{"compound": "AlCu₅(001) slab", "space_group": "P2/m, No. 10", "system": "12.6 Å thin film", "method": "PBE", "surface formation energy [J m-2]": 1.36}